Computed values

crystal	space group	system	theory	remark	result
a-InGaZnO (In:Ga:Zn = 4:2:3)	-	Zn atom (neighbours O at 1.85, 1.90 and 2.04 Å; nearest metal Ga at 3.15 Å; 1.81 Å from the defect) at an O vacancy (charge +2; the missing O was bonded to 2 In, 1 Ga and 1 Zn; nearest metals Zn at 1.8 Å, Ga at 2.5 Å, In at 2.6 Å, In at 2.7 Å and Zn at 3.5 Å)	r2SCAN ΔSCF	not checked against measurements; a learned potential made the glass; the structure isn't a minimum in HSE06; without the cell's charged background, about 0.2 eV higher per unit of positive charge	Zn 2p binding energy relative to the average for zinc in the defect-free film 0.66 eV
a-InGaZnO4 obtained at a quenching rate of 270 K ps⁻¹	-	Zn atom (neighbours O at 1.86, 1.90 and 2.00 Å; nearest metal Ga at 3.03 Å; 2.63 Å from the defect) at interstitial H (charge +1; as a hydroxyl; nearest metals Zn at 2.4 Å, Zn at 2.6 Å, In at 2.7 Å, Ga at 3.0 Å and In at 3.0 Å)	HSE06 ΔSCF on r2SCAN geometries	not checked against measurements; a learned potential made the glass; includes a lasting rearrangement of the glass; without the cell's charged background, about 0.2 eV higher per unit of positive charge	Zn 2p binding energy relative to the average for zinc in the defect-free film 0.41 eV
amorphous GaZnO_x (Ga/Zn = 1/5)	-	Zn atom (neighbours O at 1.96, 1.97, 1.99 and 2.03 Å; nearest metal Zn at 2.63 Å; 2.59 Å from the defect) at interstitial H (charge +1; as a hydroxyl; nearest metals Zn at 2.4 Å, Zn at 2.6 Å, Zn at 2.6 Å, Zn at 2.6 Å and Zn at 2.7 Å)	LAK ΔSCF on r2SCAN geometries	not checked against measurements; a learned potential made the glass; without the cell's charged background, about 0.2 eV higher per unit of positive charge	Zn 2p binding energy relative to the average for zinc in the defect-free film -0.03 eV
a-InGaZnO (In:Ga:Zn = 5:1:6)	-	Zn atom (neighbours O at 1.94, 1.95, 1.97 and 2.00 Å; nearest metal Zn at 2.85 Å; 3.74 Å from the defect) at interstitial H (charge +1; as a hydroxyl; nearest metals Zn at 2.5 Å, Zn at 2.6 Å, In at 2.7 Å, In at 3.0 Å and Zn at 3.3 Å)	HSE06 ΔSCF on r2SCAN geometries	not checked against measurements; a learned potential made the glass; without the cell's charged background, about 0.2 eV higher per unit of positive charge	Zn 2p binding energy relative to the average for zinc in the defect-free film -0.58 eV
amorphous InZnO_x (In/Zn = 1/5)	-	nearest metal to an H on metal at an O vacancy holding one H (charge +1)	LAK ΔSCF on r2SCAN geometries	not checked against measurements; a learned potential made the glass; without the cell's charged background, about 0.2 eV higher per unit of positive charge; some sites include a lasting rearrangement of the glass	Zn 2p binding energy minus its mean value in the defect-free film (averaged over 5 Zn sites) 0.27 eV; ΔEB(Zn 2p) relative to the Zn average in the defect-free film (minimum of 5 Zn sites) -0.03 eV; maximum ΔEB(Zn 2p) over 5 Zn-occupied sites, referenced to the mean for Zn in the defect-free film 0.50 eV
amorphous In-Zn oxide (In:Zn = 1:3)	-	Zn atom (neighbours O at 1.85, 1.90 and 1.91 Å; nearest metal Zn at 3.04 Å; 2.46 Å from the defect) at an O vacancy (charge +2; the missing O was bonded to 2 In and 2 Zn; nearest metals In at 2.2 Å, Zn at 2.5 Å, Zn at 2.5 Å, In at 2.7 Å and In at 3.2 Å)	HSE06 ΔSCF on r2SCAN geometries	not checked against measurements; a learned potential made the glass; without the cell's charged background, about 0.2 eV higher per unit of positive charge	Zn 2p binding energy relative to the average for zinc in the defect-free film 0.63 eV
a-InGaZnO (In:Ga:Zn = 3:1:2)	-	Zn atom (neighbours O at 1.94, 2.04, 2.16 and 2.21 Å; H at 1.66 Å; nearest metal Zn at 2.90 Å; 1.66 Å from the defect) at interstitial H (charge -1; as H on metal; nearest metals Zn at 1.7 Å, In at 2.0 Å, Ga at 2.9 Å, Zn at 2.9 Å and Zn at 3.2 Å)	r2SCAN ΔSCF	not checked against measurements; a learned potential made the glass; usually not the lowest form at this charge; without the cell's charged background, about 0.2 eV higher per unit of positive charge	Zn 2p binding energy relative to the average for zinc in the defect-free film 0.25 eV
beta-Ga2O3	C2/m	Zn on Ga's site next to interstitial H, charge 0, on the Ga site with 4 O at 1.84 to 1.87 Å, atom: Zn with 4 O at 1.87 to 2.05 Å, part of the defect	PBEsol ΔSCF on r2SCAN geometries	such values missed their lab check, which had only other elements	Zn 2p core-level binding energy shift relative to substitutional Zn on the Ga site in charge state -1 0.83 eV
wurtzite ZnO	-	sulfur-on-oxygen substitution adjacent to the hydrogen interstitial, charge +1, atom: Zn with 3 O at 1.88 to 2.39 Å, 1 S at 2.22 Å and 2 Zn at 2.71 to 2.72 Å, 2.2 Å from the defect	HSE06 ΔSCF on r2SCAN geometries	such values missed their lab check, which had only other elements	Zn 2p core-level shift relative to the perfect crystal 1.35 eV
a-InGaZnO (In:Ga:Zn = 1:1:4)	-	Zn atom (with a share of the trapped electrons; neighbours O at 2.04, 2.11, 2.29 and 2.44 Å; nearest metal Ga at 2.44 Å; 5.19 Å from the defect) at an O vacancy holding one H (charge -1; as H on metal; the missing O was bonded to 2 Ga and 1 Zn; nearest metals Ga at 1.8 Å, Zn at 1.9 Å, Ga at 2.7 Å, Ga at 3.1 Å and Ga at 3.4 Å)	r2SCAN ΔSCF	not checked against measurements; a learned potential made the glass; it may ionize in a larger cell; metals trap two of the electrons, and in HSE06 such forms are almost never as stable as charge +1; without the cell's charged background, about 0.2 eV higher per unit of positive charge	Zn 2p binding energy relative to the average for zinc in the defect-free film -0.28 eV
amorphous In-Ga-Zn oxide (In:Ga:Zn = 1:3:6)	-	metal atom (of those within 4 Å) whose 1s level changes most at interstitial H (charge +1)	r2SCAN ΔSCF	not checked against measurements; a learned potential made the glass; without the cell's charged background, about 0.2 eV higher per unit of positive charge; some sites aren't minima in HSE06; some sites include a lasting rearrangement of the glass	Zn 2p binding energy minus its mean value in the defect-free film (averaged over 10 Zn sites) 0.34 eV; ΔEB(Zn 2p) relative to the Zn average in the defect-free film (minimum of 10 Zn sites) -0.25 eV; maximum ΔEB(Zn 2p) over 10 Zn-occupied sites, referenced to the mean for Zn in the defect-free film 1.15 eV; Zn 2p BE shift vs. the defect-free film's Zn mean (average of the 3 sites with 3 O as bonded neighbors) 0.69 eV; Zn 2p BE shift vs. the defect-free film's Zn mean (average of the 5 sites with 4 O as bonded neighbors) 0.36 eV
amorphous InZnO_x (In/Zn = 5/1)	-	Zn atom (neighbours O at 1.95, 1.98, 2.06 and 2.17 Å; nearest metal Zn at 2.72 Å; 2.54 Å from the defect) at an O vacancy (charge +2; the missing O was bonded to 3 In and 1 Zn; nearest metals Zn at 2.5 Å, In at 2.6 Å, In at 2.7 Å, In at 2.7 Å and In at 3.0 Å)	LAK ΔSCF on r2SCAN geometries	not checked against measurements; a learned potential made the glass; without the cell's charged background, about 0.2 eV higher per unit of positive charge	Zn 2p binding energy relative to the average for zinc in the defect-free film 0.97 eV
a-Al2O3/ZnO(11-20) heterostructure	-	Zn atom (bonded to 4 O at 1.98 to 2.07 Å; 0.5 Å into the ZnO from the interface) in a stack	HSE06 ΔSCF	atoms' shifts narrowly missed their lab check; one small model of the interface	Zn 2p BE shift (reference: mean peak position inside the ZnO) 0.37 eV
amorphous In-Zn oxide (In:Zn = 1:2)	-	Zn atom (neighbours O at 1.96, 2.04, 2.08 and 2.09 Å; H at 1.73 Å; nearest metal Zn at 2.60 Å; 1.73 Å from the defect) at interstitial H (charge -1; as H on metal; nearest metals Zn at 1.7 Å, Zn at 1.7 Å, Zn at 1.8 Å, Zn at 2.8 Å and In at 3.2 Å)	HSE06 ΔSCF on r2SCAN geometries	not checked against measurements; a learned potential made the glass; it may ionize in a larger cell; usually not the lowest form at this charge; without the cell's charged background, about 0.2 eV higher per unit of positive charge	Zn 2p binding energy relative to the average for zinc in the defect-free film -0.44 eV
amorphous In-Ga-Zn oxide (In:Ga:Zn = 2:1:2)	-	Zn atom (neighbours O at 1.93, 1.95 and 1.98 Å; H at 1.64 Å; nearest metal In at 2.82 Å; 1.64 Å from the defect) at interstitial H (charge -1; as H on metal; nearest metals Zn at 1.6 Å, In at 2.0 Å, Zn at 2.8 Å, Zn at 3.5 Å and Zn at 3.6 Å)	r2SCAN ΔSCF	not checked against measurements; a learned potential made the glass; usually not the lowest form at this charge; without the cell's charged background, about 0.2 eV higher per unit of positive charge	Zn 2p binding energy relative to the average for zinc in the defect-free film -0.33 eV
amorphous GaZnO_x (Ga/Zn = 1/2)	-	Zn atom (neighbours O at 1.95, 2.02, 2.05 and 2.05 Å; nearest metal Zn at 2.77 Å), quenched structure 1, no defects	LAK ΔSCF on r2SCAN geometries	not checked against measurements; a learned potential made the glass	Zn 2p binding energy relative to the average for zinc in the defect-free film 0.18 eV
amorphous GaZnO_x (Ga/Zn = 1/1)	-	Zn atom (with a share of the trapped electrons; neighbours O at 1.99, 2.00 and 2.06 Å; nearest metal Ga at 2.43 Å; 1.84 Å from the defect) at an O vacancy (charge 0; the missing O was bonded to 2 Ga and 1 Zn; nearest metals Ga at 1.4 Å, Zn at 1.8 Å, Ga at 2.1 Å, Ga at 3.3 Å and Zn at 3.3 Å)	HSE06 ΔSCF on r2SCAN geometries	not checked against measurements; a learned potential made the glass	Zn 2p binding energy relative to the average for zinc in the defect-free film -0.03 eV
a-InGaZnO (In:Ga:Zn = 2:2:1)	-	Zn atom (neighbours O at 1.95, 1.98, 2.02 and 2.10 Å; nearest metal Ga at 2.97 Å; 3.84 Å from the defect) at interstitial H (charge +1; as a hydroxyl; nearest metals Ga at 2.4 Å, In at 2.5 Å, Ga at 2.5 Å, Zn at 2.6 Å and Ga at 2.9 Å)	LAK ΔSCF on r2SCAN geometries	not checked against measurements; a learned potential made the glass; without the cell's charged background, about 0.2 eV higher per unit of positive charge	Zn 2p binding energy relative to the average for zinc in the defect-free film 0.74 eV
a-InGaZnO (In:Ga:Zn = 5:1:3)	-	Zn atom (with a share of the trapped electrons; neighbours O at 1.97, 1.97 and 2.03 Å; nearest metal In at 2.56 Å; 4.59 Å from the defect) at interstitial H (charge -1; as a hydroxyl; nearest metals Zn at 2.7 Å, In at 2.8 Å, In at 2.8 Å, In at 2.8 Å and Zn at 2.9 Å)	HSE06 ΔSCF on r2SCAN geometries	not checked against measurements; a learned potential made the glass; it may ionize in a larger cell; metals trap two of the electrons, and in HSE06 such forms are almost never as stable as charge +1; includes a lasting rearrangement of the glass; without the cell's charged background, about 0.2 eV higher per unit of positive charge	Zn 2p binding energy relative to the average for zinc in the defect-free film -0.19 eV